When FeCrF6 (space group Imma) is calculated with r²SCAN+U, the magnetic moment per atom is 0.00 Bohr magnetons per atom.
We ran r²SCANh on Li4CuAlSe4 (space group I222, no. 23) and found that its magnetic moment per atom is 0.00 Bohr magnetons per atom.
When Zr7Ge2As2Te6 (space group R-3m, no. 166) is calculated with PBE, the magnetic moment per atom is 0.00 Bohr magnetons per atom.
When TlPt2Se3 (space group R-3m, no. 166) is calculated with r²SCAN+rVV10, the magnetic moment per atom is 0.00 Bohr magnetons per atom.
When BaMg2Si2 (space group I4/mmm, no. 139) is calculated with r²SCAN, the magnetic moment per atom is 0.00 Bohr magnetons per atom.
When LiBS2 (lithium metathioborate) (space group I-42d, no. 122) is calculated with r²SCAN+rVV10, the magnetic moment per atom is 0.00 Bohr magnetons per atom.
We ran r²SCAN+U on Mg2ScCr3O8 (space group C2, no. 5) and found that its magnetic moment per atom is 0.00 Bohr magnetons per atom.
We ran r²SCAN+rVV10 on BaIn2P2 (space group P2_1/m, no. 11) and found that its magnetic moment per atom is 0.00 Bohr magnetons per atom.
We ran optB86b-vdW on TlBSe2S (space group Cc) and found that its magnetic moment per atom is 0.00 Bohr magnetons per atom.
When Tl5In3Se8 (space group P-42m, no. 111) is calculated with r²SCAN+rVV10, the magnetic moment per atom is 0.00 Bohr magnetons per atom.
We ran r²SCAN on MnCo2B2 (space group Cmmm) (remark: the magnetic order is undecided) and found that its magnetic moment per atom is 1.21 Bohr magnetons per atom.
We ran r²SCAN on Na5AuO2Te (space group P4/mmm, no. 123) and found that its magnetic moment per atom is 0.00 Bohr magnetons per atom.
We ran r²SCAN on LiGe4P3 (space group Amm2, no. 38) and found that its magnetic moment per atom is 0.00 Bohr magnetons per atom.
When Zr2Pd3CuIn2 (space group R3m) is calculated with r²SCAN, the magnetic moment per atom is 0.00 Bohr magnetons per atom.
When ThPdPb (space group P-62m, no. 189) is calculated with r²SCAN, the magnetic moment per atom is 0.00 Bohr magnetons per atom.
We ran r²SCAN on YSbO3 (space group Pnma) and found that its magnetic moment per atom is 0.00 Bohr magnetons per atom.
We ran r²SCAN on HfTc3B2 (space group P6/mmm) and found that its magnetic moment per atom is 0.00 Bohr magnetons per atom.
When ScNiSn (space group P6_3/mmc, no. 194) is calculated with r²SCAN, the magnetic moment per atom is 0.00 Bohr magnetons per atom.
When NiGaO(PO4) (space group C2/c) is calculated with r²SCAN, the magnetic moment per atom is 0.00 Bohr magnetons per atom.
When Cs2RuH6Te (space group Imm2, no. 44) is calculated with r²SCAN, the magnetic moment per atom is 0.00 Bohr magnetons per atom.
When Sr3Ge2As4 (space group C2/c) is calculated with r²SCAN+rVV10, the magnetic moment per atom is 0.00 Bohr magnetons per atom.
We ran r²SCAN on LuThAu (space group Pnma, no. 62) and found that its magnetic moment per atom is 0.00 Bohr magnetons per atom.
We ran r²SCAN on CuMoS2 (space group Pc, no. 7) and found that its magnetic moment per atom is 0.00 Bohr magnetons per atom.
When FeI3 (iron triiodide) (space group P-31m, no. 162) is calculated with r²SCAN+rVV10, the magnetic moment per atom is 0.00 Bohr magnetons per atom.